Simulation summary

When the (111) surface of Fe13Ge3 (Pm-3m) is calculated with r²SCAN, the surface formation energy is 2.08 J/m2.